Q: What does HSE06 give for an As vacancy near the pseudomorphic In₀.₅Al₀.₅As/In₀.₅Ga₀.₅As(001) interface (6.6 angstroms inside the In₀.₅Ga₀.₅As from interface 1, at a site with 2 Ga and 2 In bonds) (remark: one site in one model; one charge is only metastable; this method missed its lab check; includes rebonding)?
A: The mass-weighted atomic displacement on charge capture or emission, ΔQ (+3/+1) is 18.0 amu^½ Å.

Task: estimate the r²SCAN result for InP (F-43m) with Ca on 3.12% of the In sites (6.1×10²⁰ cm⁻³) (periodic array of neutral dopants, at the undoped r2SCAN+rVV10 lattice, no spin-orbit coupling) (remark: not checked against measurements).
Answer: E_VBM − EF of the pure host at equal hole concentration with a homogeneous compensating background charge 0.175 eV

Task: estimate the rev-vdW-DF2//r²SCAN+rVV10 result for the reaction SiH2Cl* → SiHCl* + H* (decomposition of an adsorbed fragment; the group's H moves to a surface Si atom that is three or more bonds from its site, and its Si atom bonds to a surface C atom that is two bonds from its site) at the two atoms of one dimer (Si-SiH2Cl and Si-Cl) on otherwise clean silicon(001)-2×1 with one carbon atom in the nearest like top site not bonded to the site (2.36 nm² supercell) (remark: not checked against measurements; the reference surface relaxed to a lower form).
Answer: reaction energy ΔE -0.32 eV

Q: What does r²SCAN give for a Ni-on-Hf substitution in hafnium silicate (space group I4₁/amd) (remark: this charge state isn't settled)?
A: The Bader charge on Ni for defect charge state q = 0 is 1.56 e.

Q: What does HSE06-D3(BJ) on r²SCAN+rVV10 geometries give for a vertically stacked bilayer of SnSSe over GaSe (SnSSe ordered Se-Sn-S from below) in AbbA AcB stacking (bottom-up stacking notation, uppercase anions, strained into a commensurate 1×1 cell) (remark: not checked against measurements; sensitive to the layer spacing, which this method didn't relax)?
A: The sliding energy relative to the AbbA BaC registry is 110.52 meV per unit cell.

Q: What does PBEsol give for the band of the Zn-C stretch of CH2 bonded to C and Zn (one mode per cell) at the reacting site after the step ZnEt2 → ZnEt* + Et* on Ru(0001) covered by a quarter monolayer of hcp-hollow O in a (2×2) structure (1.0 nm² surface cell) (remark: such values missed their lab check in r2SCAN+rVV10; the product may have lower forms)?
A: The ω_harm is 517 cm⁻¹.

Q: What does RPBE//r²SCAN+rVV10 give for bare Mo(211) following bromine adsorption, 12.4 × 10¹⁴ cm⁻² Br added (0.97 nm² supercell) (remark: a rebuilt layer, which a real surface needn't reach; r2SCAN+rVV10 missed its lab check on level shifts; r2SCAN+rVV10's magnetism here may be an artefact)?
A: The electronic work function is 5.54 eV and the Φ(modified) − Φ(unmodified) is 1.60 eV.

Q: What does PBEsol on HSE06 geometries give for the Ta–Y complex (Ta_Zr–Y_Zr) in m-zirconia (charge -1, spin 1/2, about C1 symmetry, nucleus: Ta with 7 O at 2.01 to 2.24 Å, part of the defect and with the most spin) (remark: transition-metal guests' couplings missed their lab check; the orbital term is left out, and may be large; the isotropic part lacks core polarization)?
A: The axial component b of the ¹⁸¹Ta hyperfine tensor (A∥ = A_iso + 2b) is -51.1 MHz.